Within RPBE//rev-vdW-DF2, the reaction Mo((CH3)3CN)2(N(CH3)2)2* + O* → Mo((CH3)3CN)2(CH3NCH2)(N(CH3)2)* + OH* on Mo(321) precovered with 7.8 O per nm² (1.67 nm² cell) (remark: the layer rearranges into a higher form than its reference, and a lower one may exist; it may split as it lands) is found to have an activation barrier from the separately adsorbed reactants of 1.92 eV.